At the r²SCAN+rVV10 level, a 4-atom Sb cluster on TiN(111), with a full layer of O in the places of the next N (lowest flat-lying form) (remark: an idealized termination; the flat form isn't level) shows a shortest Sb-Sb internuclear distance in the cluster of 2.87 Å, a nearest-neighbour distance to surface O of 2.08 Å, a net Bader charge of the cluster of 1.41 e, a cluster net spin magnetic moment from Hirshfeld analysis of 0.0 Bohr magnetons and an E_adh (vs. isolated cluster at its as-adsorbed geometry, positive if bound) of 1.48 eV. According to r²SCAN+rVV10, a 3-atom antimony cluster on the bare (0001) face of β-Si3N4 (lowest in energy among the flat-lying isomers) (remark: the surface is metastable, as it has a lower form) has a shortest Sb-Sb internuclear distance in the cluster of 2.92 Å, a nearest-neighbour distance to surface N of 2.10 Å, a net Bader charge of the cluster of 1.69 e, a cluster net spin magnetic moment from Hirshfeld analysis of 0.0 Bohr magnetons and an E_adh (vs. isolated cluster at its as-adsorbed geometry, positive if bound) of 6.87 eV.